[PBE] (100)-oriented TiWO4 surface in Imm2, #44, 8.0 Å thick film (remark: doubtful): net spin moment = 0.11 μB/atom
[PET-OMat-S (machine-learned potential)] K5Sr2Bi3 in I4/mmm: bulk modulus B0 = 14 GPa
[PBEsol] (311)-oriented α-elemental tin surface in Fd-3m, #227, H-terminated 11.8 Å slab: surface energy referenced to the bulk and molecular H2 = 0.580 J m-2
[PBEsol] Zr2N in P42/mnm, (001) surface, 4.9 Å film: theoretical energy gap = 0.00 eV
[PBE] Ga3InSe2S2 in P3m1, #156, Sb substitutional on Se (Sb_Se) (site 1 of 2), 1/8 substitution (remark: doubtful): total spin moment per cell = 0.001 Bohr magnetons, maximum spin magnetic moment on a single atom = 0.000 Bohr magnetons
[PBEsol] (100)-oriented CoMnAs surface in Pmm2, #25, 5.3 Å thick film: γ_surf = 1.59 J m-2
[PBE+D3(BJ)] gamma-GaSe in R3m, P substituting for Se (site 1 of 2), under +2% of biaxial strain in the (0001) plane, 1 in 14: ΔE_sub = 1.30 eV
[PBEsol] alpha-KHF2 in I4/mcm, (100) surface, 5.6 Å film: EA = 1.47 eV
[rev-vdW-DF2] CdPSe3 in R-3, sheet, 1 layer: cleavage energy Ecl = 0.27 J m-2
[MACE-MPA-0 (machine-learned potential)] Cd4YSbO4 in P4/mmm, #123: ΔEf = -1.33 eV/atom
[PBE] AlGa2In3P6 in P3m1, #156, Si substitutional on Ga (Si_Ga) (site 1 of 2), 1/6 substitution (remark: doubtful: the moment doesn't fit the electron count, so bands are partly filled on this k-mesh): theoretical widest band gap in the vicinity of the Fermi level = 0.221 eV, theoretical HOMO-LUMO gap = 0.000 eV
[SevenNet-l3i5 (machine-learned potential)] (11-20)-oriented In2NP surface in R3m, #160, 3.8 Å thick film: γ_surf = 0.43 J m-2
[MACE-MPA-0 (machine-learned potential)] AlInAsSb in P3m1, #156: mean atomic volume = 29.7 Å3/atom
[PBEsol] Ta2O5 (ditantalum pentoxide) in Pmmn, #59, (010)-oriented surface, 6.5 Å thick film: γ_surf = 0.78 J m-2
[PBE+D3] (10-10)-oriented 2H-aluminium nitride surface, 8.1 Å thick film (remark: doubtful: it includes the strain energy of another functional's geometry): γ_surf = 2.68 J m-2
[PBEsol] (11-20)-oriented In3PSb2 surface in P3m1, #156, 8.9 Å thick film: EA = 3.92 eV
[PBE] 1T-platinum(IV) selenide in P-3m1, #164, sheet, 1 layer thick: theoretical min. direct gap = 1.557 eV
[PET-OMat-S (machine-learned potential)] NiCoFe2 in P4/mmm, #123: ΔEf = -0.01 eV/atom
[PBE] moganite (silicon(IV) oxide), N substitutional on O (N_O) (site 2 of 3), 8.33% N-doped: total spin moment per cell = 1 Bohr magnetons, maximum spin magnetic moment on a single atom = 0.285 Bohr magnetons
[PET-MAD-S 1.6 (machine-learned potential)] MoWVTiS8 in Pmm2, #25 (remark: doubtful: it includes the strain energy of another functional's geometry): ΔEf = -1.05 eV/atom
[PET-OMat-S (machine-learned potential)] MoWTaP3 in Amm2, #38: ΔEf = -0.66 eV/atom
[PBE] Ta3Si2Ge4 in C2, #5: electronic DOS in a window of about ±0.4 eV centered on the Fermi energy = 0.310 states/eV per atom
[PBE] ZnV2O6 in C2, neutral H interstitial, 36-atom cell: displacement d_max of the most displaced host atom = 1.114 Å
[PBEsol] LaPd2As2 in I4/mmm: electronic DOS in a window of about ±0.4 eV centered on the Fermi energy = 0.340 states/eV per atom